DFT results

Ag2 Ga1 Zn1 in #119 / r2SCAN meta-GGA / crystal density: 8.976 g/cc / average nearest-neighbor distance: 2.841 Å / length of lattice vector a: 4.020 Å / lattice constant c: 8.030 Å / average of the 12 shortest interatomic distances from the Ga site: 2.842 Å
Ga4 In1 Sb5 in #160 / PET-MAD-S 1.6+D3(BJ) (machine-learned potential) / direction-averaged lattice contribution to the thermal conductivity at 300 K: 15.77 W/m-K / phonon thermal conductivity κph in the plane normal to c at 300 K: 17.72 W/m-K / c-axis lattice thermal conductivity at 300 K: 11.87 W/m-K / κl,avg (300 K, no isotope scattering): 15.96 W/m-K [experiment: Ga0.8In0.2Sb (alloy, F-43m): thermal conductivity = 0.068 W/(cm K) (polycrystal, 300 K)]
Bi2 Cu1 Mn1 O6 in #12 / HISS (remark: not the ground state) / effective mass of electrons: 0.71 mₑ
Ga2 Na2 Se3 Te1 in #5 / HSE06 hybrid DFT / computed band-gap energy: 2.7 eV